Simulation summary

formula; theory; remark; Au monovacancy formation energy [eV]; gold self-interstitial formation energy [eV]
Au self-diffusion along the Σ5 (310)[001] symmetric tilt grain boundary in fcc Au; RPBE; the same calculation in r2SCAN missed its lab check; 0.11; 0.59